Computed values

compound  symmetry  system  theory  remark  result
OH/H-terminated Si(100)-(2×1) (one of each per dimer, all OH on the same side of the dimer row)  -  HfCl4 adsorbed, 1.18 nm² periodic slab, gas held at 10 Pa  transition-state theory on optB88-vdW//r2SCAN+rVV10  not checked against measurements  log10 of the equilibrium fractional coverage by the intact molecule, ignoring reactions (250 °C) -2.8
the gas-phase dissociation MoO2Cl2(OMe2) → MoO2Cl2 + Me2O  -  -  B2GP-PLYP-D3(BJ)//ωB97X-D3(BJ)  not checked against measurements  bond dissociation energy at 0 K 0.54 eV
gaseous BH2(NEtMe)  -  name: (ethylmethylamino)borane  B2GP-PLYP-D3(BJ)//ωB97X-D3(BJ)  -  vertical ionization energy 9.49 eV
monoclinic gallium oxide  -  As on the O site, O site surrounded by 3 Ga atoms averaging 1.87 Å away, m_tot(q = +1) = 0 μB, m_tot(q = 0) = 1 μB, q = 0 not in its ground-state configuration  DD-r2SCAN + one-dimensional multiphonon theory with HSE06 coupling  one charge is never the lowest (negative U); from an extrapolated curve; other routes probably dominate; such values missed their lab check badly, and real capture can be far faster  direct multiphonon capture cross-section at 300 K (electron capture at charge +1) 2.1e-16 cm²
rhodium silicide  Pnma  Rh self-interstitial  PBEsol + transition-state theory with r2SCAN vibrations  the same calculation in r2SCAN missed its lab check on diffusion in compounds; a lower path may exist  log10 of the defect's own diffusion coefficient in cm²/s at 300 °C (along c) -18.2
a-HfO2 functionalized with OH at 6.7 groups/nm²  -  C atom (bonded to 3 H and C; one of 3 alike) of intact adsorbed NEt3, at a coverage of 0.84/nm²  HSE06 ΔSCF on r2SCAN+rVV10 geometries  not checked against measurements; one small patch, and a learned potential made the glass  core-level C 1s binding-energy shift (relative to C bonded to 3 H and C in gaseous NEt3) -0.72 eV
nickel disilicide  -  B step (close-packed, with a triangular microfacet) on the (111) surface, CaF2 structure, single-trilayer step on unreconstructed (221) vicinal, complete Si/Ni/Si terraces of width 11.0 Å, minimum-energy PBEsol edge termination at the center of the chemical potential window, 6-coordinate Ni as its least coordinated site, stoichiometry preserved  r2SCAN+rVV10 on rescaled PBEsol geometries  such dipoles came out smaller than the few measured ones  step dipole moment per period (positive if it lowers the work function) -0.138 D
gaseous Mg(OAc)2  -  name: bis(acetato)magnesium  B2GP-PLYP-D3(BJ)//ωB97X-D3(BJ)  not checked against measurements; the ion is at best metastable  adiabatic electron affinity -0.13 eV; anion vertical detachment energy 0.76 eV
an isolated pair of neutral Ga and Ta atoms  -  lowest electronic state found, relative to the separate atoms  scalar-relativistic Hartree-Fock  not checked against measurements  interaction energy (0.35 Å apart) 7913.5 eV; interaction energy (0.4 Å apart) 5337.9 eV; interaction energy (0.45 Å apart) 3735.0 eV; interaction energy (0.5 Å apart) 2683.6 eV; interaction energy (0.6 Å apart) 1433.4 eV; interaction energy (0.7 Å apart) 780.8 eV
Ce-substituted Pbca HfO2 (antipolar orthorhombic), Ce/(all cations) = 9.38%  -  zero pressure, one Hf29Ce3O64 SQS  HSE06 on r2SCAN+rVV10 geometries  not checked against measurements  calculated band gap (counting any defect levels) 4.07 eV
Co(CO)3 adsorbed on the (111) facet of CoSi2 with Si as the terminating layer  -  -  rev-vdW-DF2  this method missed its lab check; some starts fell apart, so it may be short-lived  formation energy (against Co(s), CH4(g), H2O(g) and H2(g)) 4.41 eV
polar orthorhombic (Pca21) HfO2 with Y on 6.25% of the cation sites and Ta on 6.25% of the cation sites  -  (001) film at 0% biaxial strain, one quasi-random Hf28Y2Ta2O64 cell  HSE06 on r2SCAN+rVV10 geometries  not checked against measurements  calculated band gap (counting any defect levels) 5.39 eV
β-silicon nitride  -  Fe on the Si site, charge -2, spin 2, about Cs symmetry, nucleus: N with 2 Si at 1.66 Å and 1 Fe at 1.97 Å, 1.97 Å from the atom with the most spin  PBEsol on HSE06 geometries  -  isotropic ¹⁴N hyperfine coupling a 3.32 MHz; axial ¹⁴N hyperfine coupling b (A∥ = a + 2b) 0.61 MHz; net spin on the atom (in its Voronoi cell) 0.103 electrons
[Sr(NH3)(H2O)8]2+ in water  -  tricapped trigonal prismatic, singlet  ωB97M-V/SMD//B3LYP-D4 with no outer waters  -  intrinsic atomic orbital charge on Sr 1.77 e; intrinsic atomic orbital charge on the ammonia ligand 0.03 e; mean intrinsic atomic orbital charge per water ligand 0.02 e; intrinsic atomic orbital charge on the most positive H 0.421 e
Mo(110) with 0.9×10¹⁴ Cl/cm² on its terrace  -  etch step *MoCl2 + *Cl → MoCl3(g) (the Mo is an adatom, and takes Cl from the terrace), A = 1.12 nm² per surface cell  rev-vdW-DF2//r2SCAN+rVV10  not checked against measurements; other bonds change too  activation barrier 1.03 eV; reverse barrier (from the adsorbed products) 0.40 eV
solution-phase equilibrium C2H4NO2⁻ + [In(C2H4NO2)(H2O)4]²⁺ ⇌ [In(C2H4NO2)2(H2O)2]⁺ + 2 H2O (solvent: water)  -  ligand, in any protonation state: glycinate  LC-ωPBE-D3(BJ)/SMD//B3LYP-D4 with no outer waters  the same calculation in ωB97M-V/SMD missed its lab check; the method's mean absolute error on like measurements is 8.8 log units  log10 of the binding constant at 25 °C 17.6
B-tantalum pentoxide  -  P on the Ta site  r2SCAN with HSE06 band edges  -  zero phonon line (hole capture at charge -2) 3.69 eV; relaxation energy (hole capture at charge -2) 1.18 eV; mean phonon energy (hole capture at charge -2) 85 meV; lower bound on the Huang Rhys factor (hole capture at charge -2) 13.8; classical barrier to nonradiative capture (hole capture at charge -2) 1.34 eV; emission width at 300 K (hole capture at charge -2) 0.77 eV
gas-phase reaction Mo(N(CH3)2)4 + SiH3OH → Mo(N(CH3)2)3(OSiH3) + HN(CH3)2  -  second reactant: a molecular model of a lone silanol, in its smallest model; surface modeled: silica  transition-state theory with Eckart tunneling on ωB97M-V//ωB97X-D3(BJ)  not checked against measurements; overstated, as the saddle lies below the reactants  log10 of the reaction probability per collision (100 °C, high-pressure limit) -3.7; log10 of the reaction probability per collision (200 °C, high-pressure limit) -4.1; log10 of the reaction probability per collision (300 °C, high-pressure limit) -4.3; log10 of the reaction probability per collision (400 °C, high-pressure limit) -4.5
a-InGaZnO4 functionalized with OH at 6.9 groups/nm²  -  surface Ga atom (bonded to 4 O, and to N of the adsorbate; 0.6 Å below the adsorbate-free surface's top heavy atom) beside intact adsorbed Ta(NMe2)5, at a coverage of 0.86/nm²  HSE06 ΔSCF on r2SCAN+rVV10 geometries  its lab check passed, but had no case like this; one small patch, and a learned potential made the glass; the surface is metastable, as it has a lower form; at best metastable, as a reacted form is lower  core-level Ga 2p3/2 binding-energy shift (relative to the substrate's own line) 0.17 eV
alpha-cristobalite SiO2 (101) surface carrying 4.9 × 10¹⁴ NH2/cm²  -  band of the wag of NH2 bonded to Hf and Si (the lower in wavenumber of 2 such; one mode per cell) at the reacting site after the step N-H* + HfCl4 → N-HfCl3* + HCl, A_cell = 1.6 nm²  rev-vdW-DF2  not checked against measurements; one of several forms of this termination; the product may have lower forms  infrared intensity (per cell, field normal to the surface) 6.0 km/mol
yttrium monosilicide  Cmcm  no deviation from stoichiometry  r2SCAN + transition-state theory with r2SCAN vibrations  this method missed its lab check on diffusion in compounds; a lower path may exist  Arrhenius activation energy at 300 °C of the net-transport (not tracer) diffusivity of Y (along c) 4.24 eV; log10 of the net-transport (not tracer) diffusivity of Y in cm²/s at 100 °C (along c) -57.8; log10 of the net-transport (not tracer) diffusivity of Y in cm²/s at 300 °C (along c) -37.8; log10 of the net-transport (not tracer) diffusivity of Y in cm²/s at 400 °C (along c) -32.3; prefactor of the net-transport (not tracer) diffusivity of Y (along c) 0.3 cm²/s; activation volume of the net-transport (not tracer) diffusivity of Y (along c) 1.18 atomic volumes
dissociative ionization of gaseous Sr(O2CH) by electron impact yielding Sr⁺ + O2CH + 2 e⁻  -  -  CCSD(T)//ωB97X-D3(BJ)  not checked against measurements  thermochemical threshold energy at 0 K 10.48 eV
graphite(0001)  -  one impact of a neutral 14 eV Ar atom, incident at 60° from the normal, on a line that passes 1.38 Å from C at the top and 1.31 Å from C at the top, slab at 0 K, depths below the host's highest atom, negative above it  r2SCAN molecular dynamics  one trajectory, not a mean  distance from the projectile to its nearest atom (at 43.9 fs) 2.19 Å; distance from the projectile to its nearest atom (at 51.4 fs) 2.34 Å; distance from the projectile to its nearest atom (at 70.5 fs) 2.53 Å; distance from the projectile to its nearest atom (at 89.8 fs) 3.02 Å; distance from the projectile to its nearest atom (at 118.5 fs) 3.54 Å; distance from the projectile to its nearest atom (at 137.7 fs) 3.74 Å
surface species SiH2OCH(CH2N(CH3)2)(CH3) on mixed-terminated (Ni/Si) NiSi(111)  -  -  RPBE//rev-vdW-DF2  the same calculation in rev-vdW-DF2 missed its lab check  formation energy (against CH4(g), NH3(g), H2O(g), SiH4(g) and H2(g)) 5.26 eV